When indium monophosphide (P6_3mc) (wurtzite structure, in tension along [2-1-10], other stresses relaxed) is calculated with DFT-r2SCAN, the deformation energy ΔE at 28.1% strain in tension is 319.7 meV/atom.